DFT-PBEsol gives the $\mathrm{Al_{Ga}}$ defect in Ga$_2$Sc$_2$YN$_5$ (space group R$\bar{3}$m) (1 of 6 replaced) a unit cell dimension a of 3.173 Å, a lattice parameter c of 37.76 Å, an avg. dopant–NN distance (6 neighbors) of 2.130 Å and a ΔV$_{atom}$/V$_{atom}$ of -0.608 %.

DFT-PBE gives the $\mathrm{O_{N}}$ defect (site 2 of 4) in MoTiN$_2$ (space group P3m1) (doped with 6.25% oxygen) (remark: doubtful: the average over energy may be far from the value at the Fermi level itself, and can even change the other way) a D(E) averaged from about 0.4 eV below to about 0.4 eV above E$_F$ of 0.504 states/eV per atom.

DFT (LDA) predicts that the (110) surface of NiPtSi$_2$ (space group P4mm) (6.9 Å thin film) (remark: doubtful: it includes the strain energy of another functional's geometry) has a surface energy of 1.1 J m⁻².

PBE+D3(BJ) gives TeSeO$_6$ (space group C2) an average volume per atom of 13 Å^3/atom.

DFT-PBE gives FeCo (space group Cmmm) a D(E) averaged from about 0.2 eV below to about 0.2 eV above E$_F$ of 0.854 states/eV per atom, a mean Fermi velocity ⟨v$_F$⟩ of 3.737 10⁵ m/s, a spin polarization P close to the Fermi level of -59.88 % and a largest atomic spin magnetic moment of 2.570 μ_B. Measurements on FeCo (ordered CsCl type, Pm-3m) find an ordered moment of 3.05 μB (for Fe, approximate).

MACE-MPA-0 (machine-learned potential) predicts that BSbO$_4$ (space group I$\bar{4}$) has a formation energy from the elements of -1.8 eV/atom.

DFT-PBE gives AlGaInP$_3$ (space group Cm) an electron effective mass of 0.12 m_0.

DFT-r2SCAN gives Sn$_3$TiS$_4$Te$_3$Se (space group Cm) a D$_{calc}$ of 5.074 g/cc, a mean nearest-neighbour distance of 2.623 Å, a unit cell dimension a of 12.94 Å, a length of lattice vector b of 8.305 Å, a lattice parameter c of 7.322 Å and a β angle of the conventional unit cell of 124.2 °.